Rb2Li2PtSe3 (Immm) by vdW-DF-cx -> density 4.88 g/cm³, energy above competing phases 123 meV/atom
Li1 Mg1 Mn2 Te4 (I-4, No. 82) by r2SCANh -> density 4.25 g/cm³